gaseous HfOCl2, name: dichlorooxohafnium / binary-encounter-Bethe (BEB) theory on G0W0 levels//ωB97X-D3(BJ) (remark: not checked against measurements) / peak electron-impact total ionization cross section (TICS) 12.6 Å² / energy of the electron-impact ionisation cross-section maximum 74 eV
bare Ir(111), ordered monolayer of the amine C18H39N (R-NH2 → RNH2*, R = octadecyl), 3.93 molecules per nm², 1 per cell / optB88-vdW on rev-vdW-DF2 geometries (remark: not checked against measurements; noisy by about 0.05 eV) / substrate work function before coating 5.77 eV
amorphous In-Ga-Zn oxide (In:Ga:Zn = 2:1:1), O atom (bonded to 4 In; 2.95 Å from the defect) at an O vacancy holding two H (charge +2; as one H on metal and a hydroxyl; the missing O was bonded to 1 In, 2 Ga and 1 Zn; nearest metals Ga at 1.7 Å, Zn at 2.0 Å, In at 2.2 Å, Ga at 2.9 Å and In at 3.8 Å) / r²SCAN (remark: not checked against measurements; a learned potential made the glass; without the cell's charged background, about 0.2 eV higher per unit of positive charge; with the core hole its sign may differ) / O 1s BE shift (initial state only) vs. mean O BE of the defect-free film 0.04 eV / O 1s binding energy shift without final-state effects, relative to the same atom in the absence of the defect 0.05 eV
SiBrI(ads) → SiBr(ads) + I(ads) on C54-TiSi2(131) (Si/Ti termination, a < b < c) / optB88-vdW//rev-vdW-DF2 (remark: the same calculation in rev-vdW-DF2 missed its lab check; a bond is so stretched that an adsorbate may be little more than its pieces; the saddle has no imaginary mode on a rigid slab; further bonds break past the saddle; the top lies below the separated reactants or products) / activation energy (Ea) relative to the adsorbed reactant state 0.03 eV
H interstitial near the interface of fully strained In0.5Ga0.5P on GaAs(001), 4.2 Å into the GaAs from interface 1, bonded to 1 As + 1 Ga at charge +1, bonded to 1 Ga at charge -1 / TASK (remark: one site in one model; the same calculation in HSE06 missed its lab check) / U_eff = E(q+1) + E(q−1) − 2E(q) at q = 0 -0.82 eV
N vacancy near the Si3N4-on-Si(001) interface after O addition to the defect, 0.3 Å into the amorphous Si3N4 from interface 1 / HISS (remark: one site in one model; the carrier is trapped on other atoms nearby; the defect moves or rebonds away from this site; includes a wider rearrangement of the stack; its depth differs with its charge; not checked against measurements) / passivation reaction energy referenced to molecular O2 (EF at Si mid-gap, negative = exothermic) -7.90 eV / passivation energy E_pass (H2O in, H2 out, negative = exothermic) at midgap Fermi level of Si -5.14 eV
formation of RhHBrCl3 from RhCl3 and HBr by gas-phase oxidative addition / transition-state theory with Eckart tunneling on PW6B95-D3(BJ)//ωB97X-D3(BJ) (remark: the same calculation in ωB97M-V missed its lab check on rates; a ground state's spin is unsure; needs a change of spin, so may be far slower; may be far slower at low pressure; a path in another spin may be far faster) / log10(k∞/cm³ molecule⁻¹ s⁻¹) at 100 °C on the triplet surface -20.9 / log10(k∞/cm³ molecule⁻¹ s⁻¹) at 200 °C on the triplet surface -19.1 / log10(k∞/cm³ molecule⁻¹ s⁻¹) at 300 °C on the triplet surface -17.9 / log10(k∞/cm³ molecule⁻¹ s⁻¹) at 400 °C on the triplet surface -17.0
lone rhenium atom on a free-standing one-layer 1H-WSe2 membrane with one missing Se atom in the top face / HSE06+rVV10 on r2SCAN+rVV10 geometries (remark: the same calculation in r2SCAN+rVV10 missed its lab check) / Eb at the lowest-energy site, relative to the free atom (positive = bound) 4.83 eV / energy at the penetration transition state, referenced to the free atom -2.33 eV / energy relative to an adatom on the pristine sheet at its deepest site -4.28 eV / energy at the through-sheet saddle point with respect to an adatom on the defect-free sheet -1.78 eV
unsupported (010) nanosheet comprising 6 cationic layers of orthorhombic Pca21-HfO2, polar axis c, 2×1 cell, bare, doped with 2 Gd for Hf and 1 O vacancy per 53 Å² cell, dopants in the middle layers / LDA on r2SCAN+rVV10 geometries (remark: not checked against measurements; includes the doped film's leaving its phase; its sign can depend on which middle layer the dopants took) / change in vacuum level difference upon doping (initially higher-E_vac face minus initially lower-E_vac face) -0.32 eV
Ru(0001), with a quarter layer of O in hcp hollows (2×2), Si atom (bonded to 2 H and 2 N) of intact adsorbed SiH2(NHtBu)2, coverage 0.57 per nm² / PBEsol ΔSCF on r2SCAN+rVV10 geometries (remark: its lab check passed, but had no case like this; at best metastable, as a reacted form is lower) / Si 2p3/2 core-level binding energy (CLBE, Fermi-level reference, aligned to one measured peak) 100.67 eV
tantalum nitride TaN [Fm-3m], freestanding 0.38-nm-thick (111)-oriented thin film, 3 atomic layers, both faces Ta-terminated, 300 K, current along [1-21] / r²SCAN (remark: not checked against measurements) / ballistic conductance per unit width at E − EF = -0.2 eV 5.22 G₀/nm / ballistic conductance per unit width at E − EF = -0.1 eV 5.49 G₀/nm / ballistic conductance per unit width at E − EF = +0.1 eV 5.91 G₀/nm / ballistic conductance per unit width at E − EF = +0.2 eV 6.13 G₀/nm
monoclinic HfO2 [P21/c], nearest-neighbor Zr_Hf–C_O pair, charge +3, spin 1/2, on the O site with 3 Hf at a mean 2.08 Å, about C1 symmetry, nucleus: Hf with 6 O at 2.03 to 2.28 Å and 1 C at 2.45 Å, 2.45 Å from the atom with the most spin / r2SCAN on HSE06 geometries / atomic spin population (Voronoi partitioning) 0.049 electrons
clean (100)-oriented TiN surface, surface N atom (bonded to 5 Ti, and to Ti of the adsorbate; 0.1 Å above the adsorbate-free surface's top heavy atom) beside the adsorbed product of the step TiCl4 → TiCl3* + Cl*, coverage 0.86 per nm² / r2SCAN+rVV10 (remark: not fully relaxed in its magnetic state; the product may have lower forms) / minimum bond distance r_min(N–Ti) 2.07 Å / longest N-Ti bond distance 2.22 Å / length of the N-Ti bond to the adsorbed species 1.96 Å
cubic Y2O3 [Ia-3], nearest-neighbor V_Y–N_O pair, charge -3, spin 1/2, on the Y site with 6 O at a mean 2.28 Å, about C1 symmetry, nucleus: Y with 1 N at 2.22 Å and 5 O at 2.27 to 2.36 Å, 2.22 Å from the atom with the most spin / DD-PBE0 on HSE06 geometries / atomic spin population (Voronoi partitioning) 0.008 electrons
Si30C10O55H30 model of organosilicate glass (SiCOH) with a methyl-to-silicon ratio of 1:3, reaction Si-CH3 + HBr → Si-Br + CH4 of one molecule with one Si-CH3 bond, lowest found in a search over such bonds / PBE0-D3(BJ) on r2SCAN+rVV10 geometries (remark: the same calculation in r2SCAN+rVV10 missed its lab check on reaction energies; the glass is a bond-switching model) / net reaction energy (zero at infinitely separated molecule and glass, byproduct evolved as free gas, exothermic negative) -0.99 eV
amorphous In-Zn-O with In:Zn = 2:1, O atom (neighbours Zn at 2.06 Å (which has 4 O), In at 2.12 Å (5 O), In at 2.16 Å (5 O), In at 2.52 Å (6 O); 1.9 Å from the defect) at an O vacancy (charge +2; the missing O was bonded to 3 In; nearest metals In at 1.9 Å, In at 2.2 Å, In at 2.5 Å, In at 3.0 Å and In at 3.2 Å) / r²SCAN (remark: not checked against measurements; a learned potential made the glass; without the cell's charged background, about 0.2 eV higher per unit of positive charge; with the core hole its sign may differ) / O 1s BE shift (initial state only) vs. mean O BE of the defect-free film 0.20 eV / O 1s binding energy shift without final-state effects, relative to the same atom in the absence of the defect 0.34 eV